DFT results

MoVSb₄ [Cm] / DFT (r2SCAN) / mean Bader effective charge QB of V: 0.92 e / mean Bader effective charge QB of Mo: 0.34 e / mean Bader effective charge QB of Sb: -0.31 e
PdHfSe2 [P21/c] / r2SCAN+rVV10 / mean Bader effective charge QB of Pd: -0.39 e / mean Bader effective charge QB of Hf: 1.95 e / mean Bader effective charge QB of Se: -0.78 e